First-principles data

pair of bare Mo(110) and, as its reference, amorphous SiO2 with 4.1 OH/nm², initial uptake of HfCl4 after the inhibitor bis(dimethylamino)dimethylsilane (100 Pa; a layer with a one-molecule gap in each cell wherever it stays), gas-phase precursor at a pressure of 10 Pa; transition-state theory on optB88-vdW//r2SCAN+rVV10 (no better than guessing on published processes) (remark: r2SCAN+rVV10 missed its lab check on sticking probabilities; first steps on ideal surfaces, not a film's selectivity; one patch of a glass that a learned potential made; the slab has a lower form; this approach missed its lab check on selectivity; uptake on Mo(110) may be too high; uptake on SiO2 may be too high); log10 of the uptake rate ratio of Mo(110) to SiO2 at 150 °C: 0.1; log10 of the uptake rate ratio of Mo(110) to SiO2 at 250 °C: 0.5; log10 of the uptake rate ratio of Mo(110) to SiO2 at 350 °C: 1.0